DFT results

Calculations on the Si-F pair (Si_Ga–F_i) in wurtzite GaN (P63mc) (charge 0, Cs symmetry, local vibrational mode: the 4th highest of 10 found about its light atoms, mostly of atoms other than the defect's Si and F) with DFT-r2SCAN (remark: further local modes may be missing; may lie within the host's longitudinal optical band) yield a fraction of the mode's kinetic energy on an N atom 1.83 Å from the defect's Si (larger fraction of 2 such atoms) of 0.38, a fraction of the mode's kinetic energy on an N atom 1.83 Å from the defect's Si (smaller fraction of 2 such atoms) of 0.33, a fraction of the mode's kinetic energy on one N atom 2.33 Å from the defect F atom of 0.05, a fraction of the mode's kinetic energy localized on the defect's Si atom of 0.04 and a fraction of the mode's kinetic energy localized on the defect's F atom of 0.04. With DFT-r2SCAN, we obtain for the P-S pair (P_In–S_P) in cubic InP (F-43m) (charge +1, C3v symmetry, local vibrational mode: the 2nd highest of 6 found about its light atoms) (remark: further local modes may be missing) a fraction of the mode's kinetic energy localized on the defect's P atom of 0.27, a max. E_kin(atom)/E_kin(mode) among the 3 P atoms at 2.27 Å from the defect P of 0.21, a mode kinetic energy fraction on the 2nd largest contributor of the 3 P neighbors 2.27 Å from the defect's P of 0.20, a proportion of the mode's vibrational kinetic energy localized on one P neighbor 2.27 Å from the P of the defect (3rd highest of 3 such neighbors) of 0.20 and a tilt of the defect P atom's oscillation direction away from ⟨111⟩ of 1 deg.